Calculated properties

hexagonal La₂O₃, Cu_La, charge +2, spin 1, about C1 symmetry, nucleus: La with 7 O at 2.34 to 2.81 Å, 2.72 Å from the atom with the most spin, mean of 2 alike by DFT-HSE06 (remark: a lower, rearranged state exists; the isotropic part lacks core polarization) => smallest-magnitude principal value of the ¹³⁹La hyperfine tensor -5.48 MHz, lanthanum-139 principal hyperfine constant A_2 (second largest in magnitude) -6.20 MHz, principal ¹³⁹La hyperfine coupling of largest magnitude -7.77 MHz
IrO₂ (110) surface, no adsorbates, etch step *OH + *OH → *O + H2O(g) (H2O forming from OH and a neighbouring OH; once the site has reacted with 2 HF), 1.20 nm² cell by rev-vdW-DF2//r²SCAN+rVV10 (remark: not checked against measurements; its electronic state is in doubt; the initial surface may have a lower form) => activation energy 2.44 eV
bilayer of a-Al₂O₃ on top of a-SiO₂, Al atom (bonded to 2 H at 1.75 to 1.87 Å and 4 O at 1.84 to 1.91 Å; bonded to the added H; 0.3 Å into the amorphous Al2O3 from the interface) at an O vacancy with added 2 H (charge 0; 1.3 Å into the amorphous Al2O3 from the interface) in a stack by HSE06 ΔSCF (remark: atoms' shifts narrowly missed their lab check; one small model of the interface; the frozen core made Al's shifts 12% off in test molecules) => Al 2p BE shift vs. the same atom without the defect 0.00 eV
Ca,W-codoped polar orthorhombic ZrO₂ (Pca2₁) with 6.25% Ca and 6.25% W on the cation sites, stress-free, one quasi-random Zr28Ca2W2O64 cell by r²SCAN+rVV10 => mean interatomic distance from W to its bonded neighbors 1.967 Å